Compound	Space group	System	Functional	Result
WReSeS3	-	isolated sheet, +1% uniaxial strain along the shortest lattice vector	r²SCAN	density of states within about 0.2 eV of the Fermi level 0.525 states/eV per atom; energy relative to the unstrained cell 0.693 meV/atom; uniaxial stress, positive in tension 0.553 N/m
ZrTaGa4	P6/mmm	-	r²SCAN	density of states within about 0.2 eV of the Fermi level 0.778 states/eV per atom
Ta7Mo	P4/mmm	+1% biaxial strain parallel to (001)	PBEsol	density of states within about 0.2 eV of the Fermi level 1.231 states/eV per atom; mean in-plane stress, positive in tension 2.591 GPa
2H-tantalum(IV) telluride	-	-	r2SCAN+D3(BJ)	density of states within about 0.2 eV of the Fermi level 0.889 states/eV per atom; energy relative to the octahedral (1T) structure -5.87 meV/atom
PtAuO2	P2/m	-1% axial strain in the [001] direction	HSE06	density of states within about 0.2 eV of the Fermi level 0.085 states/eV per atom
FeB-type titanium monosilicide	Pnma	-	LDA	density of states within about 0.2 eV of the Fermi level 0.318 states/eV per atom
GeSnO2Br2	P4mm	-	r2SCAN+rVV10	density of states within about 0.2 eV of the Fermi level 0.495 states/eV per atom
Sr4CuAg3Zn2	Cm	+2% biaxial strain parallel to (001)	HSE06	density of states within about 0.2 eV of the Fermi level 0.444 states/eV per atom; energy relative to the unstrained cell 3.787 meV/atom; mean in-plane stress, positive in tension 1.059 GPa